DFT results

Within detailed balance with unit sticking on optB88-vdW//rev-vdW-DF2, adsorbed HCl on Al/Ru-terminated RuAl(110) (remark: the same calculation in rev-vdW-DF2 missed its lab check on binding energies) is found to have a log10(k_des/s⁻¹) at 200 °C of 10.3, a log10(k_des/s⁻¹) at 300 °C of 11.0 and a log10(k_des/s⁻¹) at 400 °C of 11.4.

Within detailed balance with unit sticking on rev-vdW-DF2, HF at Al-terminated ZrAl3(110) (D0₂₃ phase) (remark: this method missed its lab check on binding energies; some starts fell apart, so it may be short-lived) is found to have a log10(k_des/s⁻¹) at 200 °C of 11.5, a log10(k_des/s⁻¹) at 300 °C of 11.9 and a log10(k_des/s⁻¹) at 400 °C of 12.2.

ZrF3 adsorbed on Si-terminated ZrSi2(021) (axes c < a < b) was studied in detailed balance with unit sticking on rev-vdW-DF2 (remark: this method missed its lab check on binding energies), where its log10(k_des/s⁻¹) at 200 °C equals -13.5, its log10(k_des/s⁻¹) at 300 °C equals -8.1 and its log10(k_des/s⁻¹) at 400 °C equals -4.3.

CHCCHCHCHO* on Pt(111) was studied in detailed balance with unit sticking on optB88-vdW//rev-vdW-DF2 (remark: the same calculation in rev-vdW-DF2 missed its lab check on binding energies), where its log10(k_des/s⁻¹) at 200 °C equals -11.7, its log10(k_des/s⁻¹) at 300 °C equals -6.1 and its log10(k_des/s⁻¹) at 400 °C equals -2.2.

Within detailed balance with unit sticking on rev-vdW-DF2, chd adsorbed on Rh(100) (chd: 1,3-cyclohexadiene) (remark: this method missed its lab check on binding energies) is found to have a log10(k_des/s⁻¹) at 200 °C of -10.4, a log10(k_des/s⁻¹) at 300 °C of -5.4 and a log10(k_des/s⁻¹) at 400 °C of -2.0.

Within detailed balance with unit sticking on optB88-vdW//rev-vdW-DF2, Ni(iPr-dad)2 adsorbed on Al-terminated Ni2Al3(10-11) (iPr-dad: 1,4-diisopropyl-1,4-diazabutadiene) (remark: the same calculation in rev-vdW-DF2 missed its lab check on binding energies) is found to have a log10(k_des/s⁻¹) at 200 °C of -9.7, a log10(k_des/s⁻¹) at 300 °C of -4.6 and a log10(k_des/s⁻¹) at 400 °C of -1.1.

Within detailed balance with unit sticking on r2SCAN+rVV10//rev-vdW-DF2, the SiH3Br adsorbate on a Si/Ti-terminated (131) slab of C54-type TiSi2 (bulk axes a < b < c) (remark: the same calculation in rev-vdW-DF2 missed its lab check on binding energies; some starts fell apart, so it may be short-lived) is found to have a log10(k_des/s⁻¹) at 200 °C of -1.4, a log10(k_des/s⁻¹) at 300 °C of 1.7 and a log10(k_des/s⁻¹) at 400 °C of 3.8.

Within detailed balance with unit sticking on RPBE//rev-vdW-DF2, Co(CO)3(NO) adsorbed on Co/Si-terminated CoSi2(110) (remark: the same calculation in rev-vdW-DF2 missed its lab check on binding energies; a bond is so stretched that an adsorbate may be little more than its pieces; a ligand is bound by another atom than usual) is found to have a log10(k_des/s⁻¹) at 200 °C of 9.9, a log10(k_des/s⁻¹) at 300 °C of 11.5 and a log10(k_des/s⁻¹) at 400 °C of 12.5.

AlHCl2 adsorbed on θ-CuAl2(101) (Al/Cu-terminated) was studied in detailed balance with unit sticking on rev-vdW-DF2 (remark: this method missed its lab check on binding energies), where its log10(k_des/s⁻¹) at 200 °C equals 2.4, its log10(k_des/s⁻¹) at 300 °C equals 4.8 and its log10(k_des/s⁻¹) at 400 °C equals 6.5.

Within detailed balance with unit sticking on optB88-vdW//rev-vdW-DF2, adsorbed HfBr4 on Hf/N-terminated HfN(100) (remark: the same calculation in rev-vdW-DF2 missed its lab check on binding energies) is found to have a log10(k_des/s⁻¹) at 200 °C of -30.5, a log10(k_des/s⁻¹) at 300 °C of -22.1 and a log10(k_des/s⁻¹) at 400 °C of -16.2.

Within detailed balance with unit sticking on optB88-vdW//rev-vdW-DF2, CH2CHCHCCH2 adsorbed on Al/Cu-terminated η2-CuAl(001) (axes b < c < a) (remark: the same calculation in rev-vdW-DF2 missed its lab check on binding energies) is found to have a log10(k_des/s⁻¹) at 200 °C of -8.7, a log10(k_des/s⁻¹) at 300 °C of -3.8 and a log10(k_des/s⁻¹) at 400 °C of -0.4.

Al-terminated NiAl(100) with an adsorbed Cl atom was studied in detailed balance with unit sticking on optB88-vdW//rev-vdW-DF2 (remark: the same calculation in rev-vdW-DF2 missed its lab check on binding energies), where its log10(k_des/s⁻¹) at 200 °C equals -31.3, its log10(k_des/s⁻¹) at 300 °C equals -23.4 and its log10(k_des/s⁻¹) at 400 °C equals -17.8.

Ir(C5HF6O2)(CO)2 adsorbed on Ir(100) (hfac: hexafluoroacetylacetonate) was studied in detailed balance with unit sticking on rev-vdW-DF2 (remark: this method missed its lab check on binding energies), where its log10(k_des/s⁻¹) at 200 °C equals -18.6, its log10(k_des/s⁻¹) at 300 °C equals -12.1 and its log10(k_des/s⁻¹) at 400 °C equals -7.6.

adsorbed CH3OH on Si/Ti-terminated Ti5Si3(0001) was studied in detailed balance with unit sticking on optB88-vdW//rev-vdW-DF2 (remark: the same calculation in rev-vdW-DF2 missed its lab check on binding energies; the program warned about an electronic state), where its log10(k_des/s⁻¹) at 200 °C equals 5.2, its log10(k_des/s⁻¹) at 300 °C equals 7.0 and its log10(k_des/s⁻¹) at 400 °C equals 8.3.

CuCl* on Cu(111) was studied in detailed balance with unit sticking on RPBE//rev-vdW-DF2 (remark: the same calculation in rev-vdW-DF2 missed its lab check on binding energies), where its log10(k_des/s⁻¹) at 200 °C equals -1.7.